Calculated properties

Si (space group Fd-3m), interstitial F at the Lomer edge dislocation, Burgers vector 1/2⟨110⟩, line along ⟨110⟩, glide plane (001), core structure: 5/7 ring, one defect per 15.4 Å of line / HSE06 on r2SCAN geometries (remark: the same calculation in r2SCAN missed its lab check; the crystal between the cell's cores is strongly sheared) / binding energy to the dislocation in charge state +1 (positive = attractive): 1.19 eV / binding energy to the dislocation in charge state -1 (positive = attractive): 1.40 eV
gallium arsenide (space group F-43m), arsenic on the gallium sublattice at the Ga-core 90° Shockley partial dislocation, Burgers vector 1/6⟨112⟩, line along ⟨110⟩, glide plane (111), core structure: glide set, with the double-period reconstruction, one defect per 16.0 Å of line / DFT (r2SCAN) (remark: this method missed its lab check in Si; includes the potential of a charged line, which depends on the cell) / Eb to the dislocation (Eb > 0 attractive), EF at midgap, q_core = +2, q_bulk = +1: 1.57 eV / binding energy to the dislocation in charge state +2 (positive = attractive): 1.83 eV / binding energy to the dislocation in charge state +1 (positive = attractive): 1.46 eV
SiC (space group F-43m), N on C's site at the C core of the Lomer edge dislocation, Burgers vector 1/2⟨110⟩, line along ⟨110⟩, glide plane (001), core structure: 5/7 ring, one defect per 12.3 Å of line / DFT (r2SCAN) (remark: this method missed its lab check in Si; the crystal between the cell's cores is strongly sheared) / binding energy to the dislocation (positive = attractive) at a Fermi level 0.34 eV above the VBM: 0.95 eV / binding energy to the dislocation (positive = attractive) at a Fermi level 1.66 eV above the VBM: 0.95 eV